Simulation summary

According to PET-OMat-S (machine-learned potential), FePt2Ga (space group I4/mmm) has a volume of 14.5 Å³/atom.
According to MACE-MPA-0 (machine-learned potential), trigonal AlIn5P3Sb3 (space group P3m1, no. 156) has a bulk modulus of 51 GPa.
At the PBEsol level, Lu4CO3 (space group Cmmm) (-4.5% biaxial strain in the (001) plane) shows a calculated band gap of 0.00 eV.
According to r²SCAN, orthorhombic Ni3B2 (space group Immm, no. 71) ([001] axis strained uniaxially by -2%) has a density of states within about 0.2 eV of the Fermi level of 0.392 states/eV per atom, an energy relative to the unstrained cell of 2.367 meV/atom and a uniaxial stress, positive in tension of -4.257 GPa.